DFT results

A Cd atom occupying an Ag lattice site (next to 8 Ag, 2 Al and 2 In) in ordered Ag3In0.5Al0.5 (P4/mmm) (1 out of 24) was studied in OFR2 (remark: doubtful: it includes the strain energy of another functional's geometry), where its energy of substitution equals 0.1 eV.
A S atom occupying a Se lattice site in zirconium selenide (Zr2Se) (P63/mmc) (1 out of 8) was studied in MS-B86bl (remark: doubtful: it includes the strain energy of another functional's geometry), where its energy of substitution equals -0.4 eV.